According to transition-state theory on r²SCAN+rVV10, a Pd monomer on bare ZrN(100) (remark: this method missed its lab check on barriers; the program warned about an electronic state) has a k_hop per path along the easiest direction (T = 25 °C) of 7.7e+08 s⁻¹, a k_hop per path along the easiest direction (T = 100 °C) of 3.3e+09 s⁻¹, a k_hop per path along the easiest direction (T = 250 °C) of 1.7e+10 s⁻¹ and a k_hop per path along the easiest direction (T = 400 °C) of 4.2e+10 s⁻¹.
According to transition-state theory on HSE06//r²SCAN+rVV10 with r²SCAN+rVV10's prefactor, an Al monomer on bare GaAs(110) (remark: the same calculation in r2SCAN+rVV10 missed its lab check on barriers) has a k_hop per path along the easiest direction (T = 25 °C) of 7.3e+08 s⁻¹, a k_hop per path along the easiest direction (T = 100 °C) of 4e+09 s⁻¹, a k_hop per path along the easiest direction (T = 250 °C) of 2.7e+10 s⁻¹ and a k_hop per path along the easiest direction (T = 400 °C) of 8e+10 s⁻¹.
At the transition-state theory on r²SCAN+rVV10 level, a single Sn adatom on Si(111), with one H on each top Si atom (remark: this method missed its lab check on barriers; the search for paths was incomplete; a lower route may have been missed; it has partly or wholly broken a bond of the surface; assumes that the spin changes freely along the path) shows a k_hop per path along the easiest direction (T = 25 °C) of 0.012 s⁻¹, a k_hop per path along the easiest direction (T = 100 °C) of 11 s⁻¹, a k_hop per path along the easiest direction (T = 250 °C) of 24000 s⁻¹ and a k_hop per path along the easiest direction (T = 400 °C) of 1.8e+06 s⁻¹.
According to transition-state theory on PBEsol with r²SCAN+rVV10's prefactor, an isolated Ru adatom on Pt(111) under 1.5% biaxial compressive strain (remark: not checked against measurements) has a k_hop per path along the easiest direction (T = 25 °C) of 4.5e+08 s⁻¹, a k_hop per path along the easiest direction (T = 100 °C) of 2.6e+09 s⁻¹, a k_hop per path along the easiest direction (T = 250 °C) of 1.9e+10 s⁻¹ and a k_hop per path along the easiest direction (T = 400 °C) of 5.6e+10 s⁻¹.
At the transition-state theory on RPBE level, a single Au adatom on 1.5% biaxially tensile-strained Co(0001) (remark: not checked against measurements; only a scale, as the barrier is under 3 kT) shows a k_hop per path along the easiest direction (T = 100 °C) of 8.3e+10 s⁻¹, a k_hop per path along the easiest direction (T = 250 °C) of 1.7e+11 s⁻¹ and a k_hop per path along the easiest direction (T = 400 °C) of 2.5e+11 s⁻¹.
At the transition-state theory on PBEsol level, a single Mn atom adsorbed on monolayer 1T-SnS2 (remark: the same calculation in r2SCAN+rVV10 missed its lab check on barriers; a closer site of lower spin may have been missed; the prefactor is assumed, and may be tenfold off) shows a k_hop per path along the easiest direction (T = 25 °C) of 1.3e-06 s⁻¹, a k_hop per path along the easiest direction (T = 100 °C) of 0.0093 s⁻¹, a k_hop per path along the easiest direction (T = 250 °C) of 250 s⁻¹ and a k_hop per path along the easiest direction (T = 400 °C) of 75000 s⁻¹.
At the transition-state theory on rev-vdW-DF2 with r²SCAN+rVV10's prefactor level, a Ga monomer on bare InAs(110) (remark: the same calculation in r2SCAN+rVV10 missed its lab check on barriers) shows a k_hop per path along the easiest direction (T = 25 °C) of 6.1e+08 s⁻¹, a k_hop per path along the easiest direction (T = 100 °C) of 3e+09 s⁻¹, a k_hop per path along the easiest direction (T = 250 °C) of 1.9e+10 s⁻¹ and a k_hop per path along the easiest direction (T = 400 °C) of 5.1e+10 s⁻¹.
According to transition-state theory on r²SCAN+rVV10, an O adatom on Ag(110) (remark: this method missed its lab check on barriers) has a k_hop per path along the easiest direction (T = 25 °C) of 7.2e+09 s⁻¹, a k_hop per path along the easiest direction (T = 100 °C) of 2.3e+10 s⁻¹ and a k_hop per path along the easiest direction (T = 250 °C) of 8.5e+10 s⁻¹.
According to transition-state theory on r²SCAN+rVV10, a single Ir adatom on 1.5% biaxially tensile-strained Al(111) (remark: not checked against measurements; the adatom is metastable, as it's lower once it enters or rearranges the surface; it's partly embedded in the top layer; the prefactor is assumed, and may be tenfold off) has a k_hop per path along the easiest direction (T = 25 °C) of 5.5e+07 s⁻¹, a k_hop per path along the easiest direction (T = 100 °C) of 7.1e+08 s⁻¹, a k_hop per path along the easiest direction (T = 250 °C) of 1.4e+10 s⁻¹ and a k_hop per path along the easiest direction (T = 400 °C) of 8.1e+10 s⁻¹.
According to transition-state theory on PBEsol with r²SCAN+rVV10's prefactor, a single V adatom on Ru(0001) (remark: the same calculation in r2SCAN+rVV10 missed its lab check on barriers) has a k_hop per path along the easiest direction (T = 25 °C) of 53000 s⁻¹, a k_hop per path along the easiest direction (T = 100 °C) of 2.1e+06 s⁻¹, a k_hop per path along the easiest direction (T = 250 °C) of 1.5e+08 s⁻¹ and a k_hop per path along the easiest direction (T = 400 °C) of 1.5e+09 s⁻¹.
At the transition-state theory on RPBE with rev-vdW-DF2's prefactor level, Sn/W2N(001) (single adatom, clean surface, tetragonal β-Mo2N structure type) (remark: the same calculation in r2SCAN+rVV10 missed its lab check on barriers; the surface is metastable, as it has a lower form) shows a k_hop per path along the easiest direction (T = 25 °C) of 1.2e-07 s⁻¹, a k_hop per path along the easiest direction (T = 100 °C) of 0.00095 s⁻¹, a k_hop per path along the easiest direction (T = 250 °C) of 27 s⁻¹ and a k_hop per path along the easiest direction (T = 400 °C) of 8000 s⁻¹.
At the transition-state theory on RPBE with r²SCAN+rVV10's prefactor level, an isolated Ir adatom on Au(111) under 1.5% biaxial compressive strain (remark: not checked against measurements; functionals disagree on its spin) shows a k_hop per path along the easiest direction (T = 25 °C) of 4.6e+10 s⁻¹ and a k_hop per path along the easiest direction (T = 100 °C) of 9.9e+10 s⁻¹.
According to transition-state theory on PBEsol with r²SCAN+rVV10's prefactor, a H adatom on Mg(0001) (remark: the same calculation in r2SCAN+rVV10 missed its lab check on barriers) has a k_hop per path along the easiest direction (T = 25 °C) of 1.2e+10 s⁻¹, a k_hop per path along the easiest direction (T = 100 °C) of 5e+10 s⁻¹, a k_hop per path along the easiest direction (T = 250 °C) of 2.5e+11 s⁻¹ and a k_hop per path along the easiest direction (T = 400 °C) of 6.3e+11 s⁻¹.
According to transition-state theory on RPBE with r²SCAN+rVV10's prefactor, a Fe adatom on Mo(211) (remark: the same calculation in r2SCAN+rVV10 missed its lab check on barriers) has a k_hop per path along the easiest direction (T = 25 °C) of 150000 s⁻¹, a k_hop per path along the easiest direction (T = 100 °C) of 4.4e+06 s⁻¹, a k_hop per path along the easiest direction (T = 250 °C) of 2.1e+08 s⁻¹ and a k_hop per path along the easiest direction (T = 400 °C) of 1.8e+09 s⁻¹.
At the transition-state theory on PBEsol with r²SCAN+rVV10's prefactor level, a single Co adatom on graphene under 1.5% of biaxial tension (remark: the same calculation in r2SCAN+rVV10 missed its lab check on barriers; functionals disagree on its spin) shows a k_hop per path along the easiest direction (T = 25 °C) of 9.2 s⁻¹, a k_hop per path along the easiest direction (T = 100 °C) of 2100 s⁻¹, a k_hop per path along the easiest direction (T = 250 °C) of 1.1e+06 s⁻¹ and a k_hop per path along the easiest direction (T = 400 °C) of 3.3e+07 s⁻¹.
At the transition-state theory on PBEsol with r²SCAN+rVV10's prefactor level, a Sb adatom on Re(0001) (remark: the same calculation in r2SCAN+rVV10 missed its lab check on barriers) shows a k_hop per path along the easiest direction (T = 25 °C) of 1.3e+10 s⁻¹ and a k_hop per path along the easiest direction (T = 100 °C) of 3.3e+10 s⁻¹.